Simulation summary

compound & system & method & remark & harmonic wavenumber [cm-1] \\
\hline
hydroxylated (101) face of α-cristobalite SiO$_2$ with 4.9 OH nm⁻² present as single silanols & band of the bend of OH bonded to Si (mixed with the Si-O stretch of OH bonded to Si; one mode per cell) at the reacting site before the step O-MoCl4* + N2H4 → O-MoCl3(NHNH2)* + HCl (earlier: MoCl5 binds at O-H and loses Cl as HCl), 1.6 nm² cell & DFT (PBEsol) & such values missed their lab check in r2SCAN+rVV10 & 892 \\